DFT results

* neutral Ga atom interacting with a neutral I atom in vacuum, lowest potential curve found, separated-atom asymptote set to zero: scalar-relativistic PBE0 (remark: not checked against measurements) potential energy of interaction with the atoms 2.2 Å apart -2.833 eV
* phosphosilicate glass (P/Si molar ratio 0.125, simulated as Si32P4O74), reaction Si-O + H2 → Si-H + H-O of one molecule with one Si-O bond, one bond chosen for product stability, 1.63 Å long, coordination 4 O at the attacked Si and 2 Si at the leaving O, angle at that O 156°: r²SCAN+rVV10 (remark: the glass is a bond-switching model) calculated Γ-point band gap of the cell before the molecule is introduced 5.85 eV, calculated E_g(Γ) of the cell in the reactant complex 5.88 eV, calculated E_g (Γ point, TS) 5.86 eV, calculated E_g(Γ) of the product cell 5.91 eV